Simulation summary

Formula & Space group & Theory & Thallium 6s occupation number per atom & DOS-weighted average of E − E$_{VBM}$ over occupied Tl 6s states [eV] & Thallium 6p occupation number per atom & Lead 6s occupation number per atom & DOS-weighted average of E − E$_{VBM}$ over occupied Pb 6s states [eV] & Lead 6p occupation number per atom \\
\hline
TlPb2MnCl8 & P2/m & r2SCAN+U+rVV10 & 1.5 & -4.47 & 1.1 & 2.0 & -6.82 & 1.2 \\